DFT results

[DD-r2SCAN] indium phosphide, In_P center, total magnetic moment 2 μB for q = 0 and 1 μB for q = -1 (remark: such values missed their lab check): 0 K emission peak width (FWHM) for capture of a CBM electron by the 0 charge state = 0.14 eV, spectral width of the emission at T = 0 K (h⁺ capture, initial q = -1) = 0.15 eV
[DD-PBE0 on HSE06 geometries] monoclinic hafnia, Al_Hf-Al_Hf complex, charge -1, spin 1/2, about C1 symmetry, nucleus: O with 1 Al at 1.95 Å and 2 Hf at 2.01 to 2.03 Å, 2.54 Å from the atom with the most spin (remark: this charge is never the stable one): a_iso(¹⁷O) = -5.89 MHz, electron–nuclear dipolar coupling constant T for ¹⁷O (A∥ = A_iso + 2T) = -6.26 MHz, nuclear quadrupole coupling constant of ¹⁷O = -0.74 MHz, local spin population from Voronoi analysis = 0.034 electrons
[transition-state theory on PBEsol with r2SCAN+rVV10's prefactor] single In adatom at a close-packed step of Ag(100) (remark: the same calculation in r2SCAN+rVV10 missed its lab check on barriers; the prefactor is assumed, and may be tenfold off): rate constant k(25 °C) per path for descent of the step by the exchange mechanism = 180000 s⁻¹, rate constant k(100 °C) per path for descent of the step by the exchange mechanism = 4.9e+06 s⁻¹, rate constant k(250 °C) per path for descent of the step by the exchange mechanism = 2.1e+08 s⁻¹, rate constant k(400 °C) per path for descent of the step by the exchange mechanism = 1.7e+09 s⁻¹
[RPBE//r2SCAN+rVV10] β-Si₃N₄(101̄0) after N → 3 Cl substitution at 2.3 sites/nm² on the clean surface, 1.32 nm² supercell (remark: a rebuilt layer, which a real surface needn't reach): vacuum level shift relative to the unmodified surface, referenced to the electrostatic potential deep in the slab = 0.21 eV
[HSE] InGaZnO₄ (amorphous), interstitial H (charge 0; as H on metal; nearest metals Zn at 1.7 Å, In at 2.2 Å, Ga at 2.7 Å, Ga at 3.1 Å and Ga at 3.2 Å) (remark: not checked against measurements; a learned potential made the glass; the structure isn't a minimum in HSE06): −U/2 with U = E(q+1) + E(q−1) − 2E(q), positive if this form is never stable, counting only the hydride at -1 = 2.47 eV
[r2SCAN ΔSCF on r2SCAN+rVV10 geometries] bare TiN(100), surface Ti atom (bonded to 5 N, and to 2 C of the adsorbate; 0.3 Å above the adsorbate-free surface's top heavy atom) beside intact adsorbed RuCpEt(CO)2, coverage 0.86 per nm² (remark: its lab check passed, but had no case like this): Ti 2p3/2 chemical shift referenced to the substrate's own Ti 2p3/2 line = 0.18 eV, initial-state term of ΔEB(Ti 2p3/2) relative to the substrate line = 0.16 eV, relaxation contribution to the Ti 2p3/2 chemical shift with respect to the substrate peak = 0.02 eV
[transition-state theory with Eckart tunneling on r2SCAN-D4//ωB97X-D3(BJ)] the gas-phase protolysis ReF6 + (CH3)3CNH2 → Re((CH3)3CNH)F5 + HF (remark: the same calculation in ωB97M-V missed its lab check on rates; strong spin-orbit coupling is left out): base-10 logarithm of the limiting high-pressure rate constant k∞ in cm³ molecule⁻¹ s⁻¹ at 100 °C = -21.1, base-10 logarithm of the limiting high-pressure rate constant k∞ in cm³ molecule⁻¹ s⁻¹ at 200 °C = -20.0, base-10 logarithm of the limiting high-pressure rate constant k∞ in cm³ molecule⁻¹ s⁻¹ at 300 °C = -19.2, base-10 logarithm of the limiting high-pressure rate constant k∞ in cm³ molecule⁻¹ s⁻¹ at 400 °C = -18.6
[PBEsol ΔSCF on HSE06 geometries] Si₃N₄ on the polar planes of GaN, N atom (bonded to 3 Si at 1.71 to 1.76 Å; 3.6 Å from the defect's centre; 5.3 Å into the amorphous Si3N4 from the interface at the N face (000-1) of GaN) at an N vacancy (charge -1; 3.7 Å into the amorphous Si3N4 from the interface at the Ga face (0001) of GaN) in a stack (remark: atoms' shifts narrowly missed their lab check; one small model of the interface; includes a wider rearrangement of the stack; atoms move off their sites; a lower structure may be missing): XPS binding-energy shift of N 1s from the same atom's defect-free value = -0.42 eV, initial-state component of the N 1s CLS vs. the same atom in the defect-free cell = -0.46 eV, final-state (screening) contribution to the N 1s binding energy shift relative to the same atom in the defect-free structure = 0.04 eV
[HISS] interstitial O in non-crystalline Ga-Zn oxide of metal ratio Ga:Zn = 1:5, at a site where it sits at charge 0 as a peroxide ion, one O bonded to Zn at 2.02, 2.03 and 2.10 Å, the other O to Zn at 1.96 and 2.16 Å, EF at the CBM, referenced to ½O₂ (remark: a learned potential made the glass; not checked against measurements, and a related check on crystals missed; one site in one model; a lower form exists; includes a lasting rearrangement of the glass): E_f (q = -2) = -2.00 eV
[r2SCAN+rVV10] hydroxylated α-quartz SiO₂(0001) with 9.7 geminal silanols per nm², etch step (*O)2Si(OH)2 + HF(g) + MeOH(g) → (*O)2SiF(OH) + CH3OH(g) + H2O(g) (HF replacing OH, with MeOH as the proton's relay), 1.44 nm² supercell (remark: this method missed its lab check on barriers): intrinsic barrier from the adsorbed state = 0.64 eV, apparent activation barrier relative to the separated reactants = -0.56 eV, ETS − E_products(ads) = 0.51 eV, overall activation energy with desorption included, taken as the largest climb from any state to a later one = 1.19 eV
[RPBE//r2SCAN+rVV10] initially clean GaN(101̄0) with 9.1 adsorbed HBr molecules per nm², 0.99 nm² supercell (remark: a rebuilt layer, which a real surface needn't reach): vacuum level shift relative to the unmodified surface, referenced to the electrostatic potential deep in the slab = 1.80 eV
[harmonic transition-state theory on optB88-vdW//rev-vdW-DF2] the reaction cyclo[CH2CH2CH2CH2CH]* → cyclo[CH2CH2CH2CHCH]* + H* on Mo/Si-terminated tetragonal MoSi2(110) (remark: the same calculation in rev-vdW-DF2 missed its lab check on barriers; only an estimate, as no saddle converged): log10(kf/s⁻¹) at 200 °C = 7.3, log10(kf/s⁻¹) at 300 °C = 8.3, log10(kf/s⁻¹) at 400 °C = 9.0, common logarithm of the rate constant of the back reaction in s⁻¹ per site, at 300 °C and unit coverages = 7.9
[HISS] P on Si's site with added H near the interface of HfO2/SiO2 on Si(001), 7.2 Å into the Si from interface 1, the upper (001) face of Si against SiO2 (remark: one site in one model; not checked against measurements): hydrogen binding energy (positive when bound, relative to the free atom) for a charge-conserving reaction at q = +1 = 0.62 eV
[dielectric-dependent r2SCAN hybrid on r2SCAN geometries] carbon (Fd3̄m, cubic), Si substituting for C at the interstitial-type Frank partial, Burgers vector 1/3⟨111⟩, line along ⟨110⟩, fault plane (111), core structure: 5/7 ring, with every atom fourfold, one defect per 10.1 Å of line (remark: the same calculation in r2SCAN missed its lab check in Si): defect–dislocation interaction energy at defect charge q = 0, with attraction counted as positive = 3.43 eV
[RPBE-D3//r2SCAN+rVV10] GeH₄ on a fluorinated bixbyite Y₂O₃(111) slab with 3.1 F in bridging sites per nm², associative (non-dissociative) adsorption at 0.52 nm⁻² (remark: not checked against measurements): E_slab+ads − E_slab − E_ads,free = -0.45 eV
[r2SCAN on r2SCAN+rVV10 geometries] amorphous phase of GeO₂, reaction Ge-O + CH3OH → Ge-OCH3 + H-O of one molecule with one Ge-O bond, one typical bond, r = 1.74 Å, θ(Ge–O–Ge) = 126°, nearest neighbors of attacked Ge: 4 O, of leaving O: 2 Ge (remark: barely checked against measurements; a learned potential made the glass; probably about 0.2 eV too low, to judge by coupled cluster on molecules; the highest of 2 saddles): energy of the transition state with respect to the separated reactants (free molecule and glass) = 1.21 eV
[LAK on r2SCAN geometries] non-crystalline In–Ga–Zn oxide with [In]:[Ga]:[Zn] = 2:3:1, O atom (bonded to 1 In and 2 Ga at 1.82 to 2.17 Å), undefected host, quenched structure no. 6 (remark: such values missed their lab check; a learned potential made the glass): ¹⁷O quadrupolar coupling constant C_Q = 4.71 MHz
[RPBE//rev-vdW-DF2] the reaction CH* → C* + H* on Ir(111) precovered with 9.7 O per nm², 1.03 nm² cell (remark: not checked against measurements; the layer rearranges into a higher form than its reference, and a lower one may exist; the search may have missed a lower arrangement of the layer): reaction energy at infinite separation of the adsorbed species = 1.66 eV
[GGA-PBEsol] ruthenium (P6₃/mmc, hexagonal), random substitution of ruthenium by nickel, concentration of 3.1 per 100 host sites: root-mean-square displacement of atoms from their ideal lattice positions = 0.01 angstrom, greatest principal strain in any simulation cell with respect to the perfect crystal of equal volume, uncertain by ≤2 points = 0.1 %
[HISS + one-dimensional multiphonon theory with HSE06 coupling] HfZrO4 (Pc), La on Zr's site next to a vacancy of O, on the O site with 1 Hf + 2 Zr neighbours at a mean 2.11 Å, net spin 1 μB at charge -2 and 0 μB at charge -3 (remark: one charge is never the lowest (negative U); such values missed their lab check badly, and real capture can be far faster): direct NMP electron capture cross section, 300 K, charge state -2 = 5.4e-19 cm²
[LAK on r2SCAN geometries] amorphous Ga-Zn oxide (Ga:Zn = 1:2), O atom (bonded to 1 Ga and 3 Zn at 1.87 to 2.13 Å) (the higher in coupling of 2 such), defect-free, quenched sample 7 (remark: such values missed their lab check; a learned potential made the glass): ¹⁷O quadrupolar coupling constant C_Q = 3.50 MHz
[r²SCAN] Mo2C (Pbcn), B migration by the interstitial mechanism, at the highest saddle for diffusion along [001], B next to 6 Mo: minimum B-Mo distance = 1.93 angstrom, d(B–nearest ideal Mo site) = 1.43 angstrom, jump length λ of the boron atom = 3.02 angstrom
[PBEsol on HSE06 geometries] zircon-type hafnium silicate, F_O-Ti_Hf complex, charge 0, spin 1/2, about Cs symmetry, nucleus: Ti with 7 O at 2.01 to 2.33 Å, part of the defect and with the most spin (remark: transition-metal guests' couplings missed their lab check; much of the isotropic part may be the PAW potential's error; the orbital term is left out, and may be large): isotropic hyperfine parameter a for ⁴⁷Ti = 37.2 MHz
[r2SCAN+rVV10 with HSE06 band edges] rhombohedral bismuth(III) selenide (R3̄m, rhombohedral), Fe_Bi center (remark: such peaks were too low in GaN; this method missed its lab check on levels): luminescence peak if a centre of charge -1 captures a hole radiatively = 0.45 eV